With rev-vdW-DF2, we obtain for a sheet of W2SeTe3 (remark: doubtful) an ionization energy of 4.6 eV.

With GGA-PBEsol, we obtain for a sheet of Pb2SSe (+1% biaxial strain in its plane) an ionization energy of 4.4 eV.